compound & symmetry & method & mean distance from the Rh site to its 11 nearest neighbours [Å] \\
\hline
TiRh₂Al₅ & Cm, no. 8 & r2SCAN meta-GGA & 2.722 \\